DFT results

At the hybrid DFT (HSE06) level, a neutral In-on-Ga antisite in MgInGaTe4 [I-4] (35-atom cell, from the pure elements) shows an E$_{form}$ of 0.0 eV. According to DFT (r2SCAN), a neutral As vacancy defect ($\mathrm{Vac_{As}}$) (4-fold site) in As$_3$PPd$_4$Sr$_2$ [#115] (40-atom cell, μ$_i$ = μ$_i$(pure element)) has an E$_{form}$ of 0.7 eV.